| compound | space group | expt. | functional | result |
|---|---|---|---|---|
| tetragonal BaPtGe2As | I4mm | - | r2SCAN | D_calc 8.39 g/cc; cohesion energy 4.41 eV/atom; Fermi-level density of states 0.22 per eV per atom |
| trigonal LiRhSe2 | P-3m1 | - | r²SCAN+rVV10 | magnetic moment 0.00 μB per atom |
| monoclinic GaSe | C2/m | GaSe (phase not stated): electronic permittivity = 6.55 | r2SCAN | clamped-ion permittivity ε_∞ computed with the r2SCAN functional 6.20 |
| orthorhombic CsVO2F2 | Amm2 | - | r2SCAN | magnetic moment 0.00 μB per atom |
| tetragonal RbEu2Ta3O10 | P4/mmm | - | r2SCAN | formation energy from the elements -3.17 eV/atom |
| Li2Ti2MoOF14 | I41/a | - | r²SCAN+rVV10 | V/N 12.5 Å³/atom |
| trigonal KPt2AlO6 | P-31m | - | r²SCAN+rVV10 | V/N 15.0 Å³/atom |
| orthorhombic ScHfGe2 | Amm2 | - | r2SCAN | magnetic moment 0.00 μB per atom |
| monoclinic CdFeMo2O8 | P2 | - | r²SCAN+U | calculated smallest direct gap 1.27 eV |
| hexagonal Pt3Tl2Sn | P63/mmc | - | r²SCAN+rVV10 | formation energy from the elements -0.22 eV/atom |
| tetragonal MnFeGe | P4/nmm | - | r2SCAN | D_calc 7.50 g/cc; energy relative to competing phases 25 meV per atom; cohesion energy 4.06 eV/atom; Fermi-level density of states 0.51 per eV per atom |
| orthorhombic FeNiB2 | Pmc21 | - | PBE | formation energy from the elements -0.33 eV/atom |